Al2Ga2N3As [Cm] by AM05 (remark: doubtful: it includes the strain energy of another functional's geometry) -> Ga₄N₃As–Al₄N₃As mixing energy (Cm endmembers as reference) -29.41 meV atom⁻¹